{"formula": "clean 2×1-reconstructed Si(001) surface with one P impurity just beneath the reaction site", "case": "reaction AsH3(g) → AsH2* + H* (dissociative adsorption) at the two atoms of one dimer (bare Si and bare Si), 2.36 nm² surface cell", "xc": "r2SCAN+rVV10", "transition-state interatomic distance of the As–Si bond made in the reaction [Å]": 2.40, "transition-state interatomic distance of the H–Si bond made in the reaction [Å]": 2.18, "d(As–H) at the TS (bond cleaved) [Å]": 1.62, "lower bound on the TS imaginary frequency [cm⁻¹]": 829}
{"formula": "clean Si(001)-2×1, calculated in a cell of four dimers", "case": "reaction AsH3(g) → AsH2* + H* (dissociative adsorption) at the two atoms of one dimer (bare Si and bare Si), 1.18 nm² surface cell", "xc": "r2SCAN+rVV10", "transition-state interatomic distance of the As–Si bond made in the reaction [Å]": 2.40, "transition-state interatomic distance of the H–Si bond made in the reaction [Å]": 2.15, "d(As–H) at the TS (bond cleaved) [Å]": 1.63, "lower bound on the TS imaginary frequency [cm⁻¹]": 844}
{"formula": "H/Si(110) surface, H-covered everywhere but the reaction site", "case": "reaction AsH3(g) → AsH2* + H* (dissociative adsorption; AsH2 goes to the Si atom and H to the Ge atom) at two bonded surface atoms (bare Si and bare Ge), 1.25 nm² surface cell", "xc": "r2SCAN+rVV10", "transition-state interatomic distance of the As–Si bond made in the reaction [Å]": 2.38, "transition-state interatomic distance of the H–Ge bond made in the reaction [Å]": 2.05, "d(As–H) at the TS (bond cleaved) [Å]": 1.69, "lower bound on the TS imaginary frequency [cm⁻¹]": 835}